Simulation summary

Task: estimate the RPA+ on HSE06's orbitals result for v_Si-mediated Te_Si diffusion in diamond-cubic Si (charge state 0, unpaired electrons: 2) (remark: If the spin changes on the way, to 0 unpaired electrons, the barrier in r2SCAN could be as low as 1.95 eV; If the spin changes on the way, to 0 unpaired electrons, the barrier in HSE06 could be as low as 1.97 eV; The program warned of gap_may_close and lost_moment; this method missed its lab check).
Answer: E_m (3D) 2.06 eV

Task: estimate the r2SCAN meta-GGA result for Sr2AgAuO4 (110) [C2/m, no. 12] (terminated by half a layer of SrAg over O).
Answer: surface formation energy 0.8 J m-2

Task: estimate the r2SCAN meta-GGA result for ZnH2Se2O8 (011) [P21/c, no. 14] (terminated by O (out of H2O) over O, Se, 2 H (out of H2O) and 2 O, from the bulk band edges).
Answer: ionization potential (IP) 8.9 eV

Task: estimate the HSE06 hybrid DFT result for antisite Cd on the S sublattice in Mg4CdS5 [I-4m2, no. 119] (Wyckoff 4f, x = 0, y = 0.5, z = 0.05).
Answer: (0/-1) thermodynamic transition level above the valence band edge 3.66 eV and (0/-1) thermodynamic transition level below the conduction band edge 0.08 eV